First-principles data

## hydrogenated amorphous SiCN with 39 atomic percent hydrogen (simulated as Si36N22C28H54), reaction Si-CH3 + H2O → Si-OH + CH4 of one molecule with one Si-CH3 bond, site selected as typical, Si–C distance 1.86 Å, first shell of 2 N and 2 C for the attacked Si, 3 H and 1 Si for the leaving C, Si–C–neighbor angles 110°, 110°, 113°
r2SCAN+rVV10 results
remark: the glass is a bond-switching model
ZPVE contribution to the reactant-complex energy (w.r.t. the infinitely separated molecule and glass): 0.08 eV
change in zero-point energy from the isolated gas molecule and empty glass to the transition state: -0.01 eV
zero-point energy correction to the energy of reaction (from the gas-phase molecule and the empty glass, with the by-product released as free gas): 0.03 eV